First-principles data

Calculations on NaLaRuH6 in F-43m with HSE06 (remark: doubtful: it includes the strain energy of another functional's geometry) yield an E_f of -0.6 eV/atom.
Calculations on MgSiF6 in Fm-3m with MS0 yield an E_f of -3.3 eV/atom.